When 2H-silver nickel oxide in P6$_3$/mmc is calculated with PBEsol+DMFT, the largest lasting moment of a d shell in the paramagnet is 1.050 μB and the largest instantaneous moment of a d shell is 1.528 μB.
When a (111) slab of Sc$_3$Ga in Pm$\bar{3}$m (10.0 Å slab) is calculated with r2SCAN+SOC, the surface energy is 1.26 J/m².